{"formula": "MgCdZn5O7", "sg": "#160", "case": "Cd_Zn× (site 1 of 5), 42-atom supercell, referenced to the pure elements", "xc": "SevenNet-l3i5 (machine-learned potential)", "formation energy [eV]": 1.04}
{"formula": "(110) WCrFeAl surface", "sg": "#216", "case": "d_slab = 8.3 Å", "xc": "PBEsol", "DOS within ~0.2 eV of EF [states/eV per atom]": 0.867, "spin polarization near the Fermi level [%]": -21.03, "maximum site-projected spin moment [μ_B]": 2.440}
{"formula": "Co3Ni3Cu", "sg": "#176", "xc": "PBEsol", "elastic tensor component C13 [GPa]": 130.8, "elastic tensor component C33 [GPa]": 418.8, "elastic tensor component C44 [GPa]": 71.70, "maximum site-projected spin moment [μ_B]": 1.691, "VRH Poisson's ratio": 0.321, "longitudinal sound speed in the polycrystalline material [km/s]": 6.078}
{"formula": "(100) PtCu2Al surface", "sg": "#119", "case": "d_slab = 7.5 Å", "xc": "HISS", "DOS within ~0.2 eV of EF [states/eV per atom]": 0.280}
{"formula": "Pt2Bi3Te", "sg": "#147", "case": "Mo_Bi, on 1 of 18 sublattice sites", "xc": "r2SCAN", "unit-cell edge length a [Å]": 8.182, "lattice constant c [Å]": 5.518, "average bond length at the dopant site (3 nearest neighbors) [Å]": 2.518, "ΔV/V (per-atom volumes) [%]": -1.201}
{"formula": "(110) MgPtIn surface", "sg": "#216", "case": "d_slab = 13.4 Å", "xc": "r2SCAN", "calculated band gap Eg [eV]": 0.00}
{"formula": "MgHg2SSe2", "sg": "#36", "xc": "PBEsol", "calculated lowest direct band-gap energy E_dir [eV]": 0.332}
{"formula": "Hf3PtAl3Ge2", "sg": "#157", "case": "Ge_Al×, 27-atom supercell, referenced to the pure elements", "xc": "HSE06", "remark": "doubtful: it includes the strain energy of another functional's geometry", "formation energy [eV]": 1.07}
{"formula": "ScZrBi", "case": "(001)-oriented film, approximately 8 Å thick, indexed in the unit cell of the ordered structure", "xc": "mTASK", "DOS within ~0.2 eV of EF [states/eV per atom]": 0.547}
{"formula": "Y2C2Se", "sg": "#2", "case": "O_C (site 2 of 2), on 1 of 12 sublattice sites", "xc": "LDA", "remark": "doubtful: it includes the strain energy of another functional's geometry", "substitution energy E_sub [eV]": -3.93}
{"formula": "(110) TaNb2W3 surface", "sg": "#123", "case": "d_slab = 9.1 Å", "xc": "LDA", "E_vac − EF [eV]": 4.52}
{"formula": "Pt2In3", "sg": "#164", "case": "Tl_In (11-fold site), on 1 of 18 sublattice sites", "xc": "PBEsol", "DOS within ~0.4 eV of EF [states/eV per atom]": 0.264}
{"formula": "(100) RbMnP surface", "sg": "#129", "case": "d_slab = 13.4 Å", "xc": "LDA", "remark": "doubtful: it includes the strain energy of another functional's geometry", "surface energy σ [J/m2]": 0.84}
{"formula": "(10-11) Na2ThAs2 surface", "sg": "#164", "case": "d_slab = 13.7 Å", "xc": "PBEsol", "E_vac − E_CBM [eV]": 4.30}
{"formula": "Co4Ni", "sg": "Immm", "case": "(001) surface, 6.1 Å film", "xc": "GAM", "remark": "doubtful: it includes the strain energy of another functional's geometry", "surface energy σ [J/m2]": 2.73}
{"formula": "Mn2Pd3", "sg": "#139", "xc": "BLYP", "remark": "not the ground state", "DOS within ~0.2 eV of EF [states/eV per atom]": 0.459, "spin polarization near the Fermi level [%]": -40.25, "maximum site-projected spin moment [μ_B]": 3.881, "measured": "Mn0.80Pd1.20 (alloy, CuAuI type, P4/mmm): ordered moment 4.2 μB (for Mn, 298 K, neutron diffraction)"}
{"formula": "LiNbO3-type LiReO3", "case": "Re_Li×, 40-atom supercell, referenced to the pure elements", "xc": "PBEsol", "formation energy [eV]": 4.18}
{"formula": "(010) SrPtCuAl5 surface", "sg": "#44", "case": "d_slab = 18.2 Å", "xc": "r2SCAN", "⟨dNN⟩ [Å]": 2.543, "height difference between the highest and lowest nuclei in the film [Å]": 17.08, "closest atom–atom distance [Å]": 2.327}
{"formula": "stannite Cu2CdSnSe4", "case": "vanadium-for-Cu substitution, on 1 of 8 sublattice sites", "xc": "r²SCAN+D3(BJ)", "remark": "doubtful: it includes the strain energy of another functional's geometry", "substitution energy E_sub [eV]": 0.41}
{"formula": "LaRuPdSi2", "sg": "#119", "xc": "HSE06", "DOS within ~0.4 eV of EF [states/eV per atom]": 0.343}
{"formula": "Zr2PdCu3In2", "sg": "P-4m2", "xc": "r2SCAN", "unit-cell edge length a [Å]": 4.555, "lattice constant c [Å]": 6.439}
{"formula": "ZrTa2Pt2Se10", "sg": "#164", "case": "v_Pt×, periodic cell with 45 atoms", "xc": "r2SCAN", "DOS within ~0.4 eV of EF [states/eV per atom]": 0.334}
{"formula": "(110) Ca4In2O surface", "sg": "#141", "case": "d_slab = 8.6 Å", "xc": "r²SCAN+D3(BJ)", "DOS within ~0.2 eV of EF [states/eV per atom]": 0.407}
{"formula": "ZnCd7S2Se4Te2", "sg": "Imm2", "xc": "PBEsol", "cell volume per atom [Å^3/atom]": 28.0}